According to HSE06, a Si dangling bond (backed by three O) with added O near the interface of nitrided SiO2 on Si(001) (at a depth of 5.9 Å in amorphous SiO2 from interface 1) (remark: one site in one model; shallow levels aren't counted; a lower structure may be missing; the passivant also bonds to other atoms) has a charge state stable for all Fermi levels in the Si band gap of -1 e.